Calculated properties

Formula, Space group, Functional, Result
Mn3WB8, Fmmm, DFT-PBEsol, volume per atom 7.8 A^3/atom
Mg2ZnCdSe4, I-4, vdW-DF-C09, directional harmonic mean hole mass ⟨1/m_h*⟩⁻¹ 0.364 m0; G_VRH 15.27 GPa; Young's modulus (Voigt–Reuss–Hill average) 41.51 GPa; elastic constant C11 60.66 GPa; elastic constant C12 42.50 GPa